First-principles data

formula  symmetry  functional  result  measured
Co20Al3B6  Fm-3m  GGA-PBEsol  magnetic moment 0.60 μB per atom  saturation moment per atom = 0.462 μB (tau (Cr23C6 type), per Co atom, extrapolated to 0 K and infinite field)
triclinic CaSi2Sb  #2  r²SCAN  formation energy -0.45 eV per atom  -